Calculated properties

formula; space group; theory; remark; result
MoTiC2; R-3m; r2SCAN, for the best-conducting or the mean polarisation; above a zero of ε1 at 1.95 eV that is too damped to count; energy of the lowest plasmon for the best-conducting or the mean polarisation 13.33 eV
BaSrCu2; P-6m2; r2SCAN+rVV10; -; magnetic moment 0.00 μB/atom